Computed values

Crystal	System	Method	Remark	Initial-state O 1s binding-energy shift (relative to its element's mean in the defect-free film) [eV]	Initial-state O 1s binding-energy shift (relative to the same atom without the defect) [eV]
InGaZnO4 with an amorphous structure	O atom (bonded to 1 In, 1 Ga and 1 Zn; 2.70 Å from the defect) at interstitial H (charge -1; as H on metal; nearest metals Zn at 1.6 Å, In at 1.9 Å, Zn at 2.6 Å, Ga at 3.0 Å and In at 3.3 Å)	r2SCAN	not checked against measurements; a learned potential made the glass; usually not the lowest form at this charge; without the cell's charged background, about 0.2 eV higher per unit of positive charge; with the core hole its sign may differ	0.13	0.29